We ran DFT (LDA) on SnHfBa₄O₈ in C2/m, #12 and found that its ΔHf is -3.14 eV per atom.

We ran DFT (LDA) on Ru₂PbSrO₆ in P4/mmm, #123 (remark: doubtful) and found that its ΔHf is -1.87 eV per atom.